First-principles data

| crystal | case | functional | remark | binding energy (positive if bound) relative to interstitial F 6.3 Å into the amorphous InGaZnO4 (Fermi level at the VBM of amorphous InGaZnO4) [eV] | binding energy (positive if bound) relative to interstitial F 6.3 Å into the amorphous InGaZnO4 (Fermi level at mid-gap of amorphous InGaZnO4) [eV] |
|---|---|---|---|---|---|
| defect complex of an oxygen vacancy and an added fluorine atom near the a-Al₂O₃/a-InGaZnO₄ heterointerface | in the amorphous InGaZnO₄, 1.5 Å away from interface 1 | r2SCAN | one site in one model; a nearby site is lower; a lower state of another sort isn't counted; a lower structure may be missing; not checked against measurements | 1.15 | 1.92 |